Simulation summary

B1 Cu3 O3(01-12) surface (#167) by r2SCAN+U => ionization potential 5.19 eV
Ca1 Li3 O5 Sb1(11-1) surface (#2) by r2SCAN meta-GGA => ionization potential 5.68 eV
As1 Cs3 Te3(110) surface (#15) by r2SCAN+rVV10 => ionization potential 4.14 eV
La1 N3 Nb2 O3 Sr1(100) surface (#26) by r2SCAN meta-GGA => ionization potential 3.43 eV
K₂MgS₂ (potassium magnesium sulfide) (#72), (010) facet by r2SCAN meta-GGA => ionization potential 4.05 eV
ZnTe₂ (zinc telluride) (#205), (100) facet by r2SCAN+rVV10 => ionization potential 4.79 eV
rucklidgeite (PbBi₂Te₄) (#166), (0001) facet by r2SCAN+rVV10 => ionization potential 5.66 eV
Ag2 Cu1 P1 Se3 Te1(010) surface (#31) by r2SCAN meta-GGA => ionization potential 4.83 eV
Al3SiCN3 (Pmn21), (010) surface by r2SCAN meta-GGA => ionization potential 5.18 eV
As3 Cs5 Si1(0001) surface (#189) by r2SCAN meta-GGA => ionization potential 1.32 eV
NaAgIn₂Se₄ (sodium silver indium selenide) (#10), (111) facet by r2SCAN+rVV10 => ionization potential 5.30 eV
AlBO3 (P21/c), (100) surface by r2SCAN meta-GGA => ionization potential 7.27 eV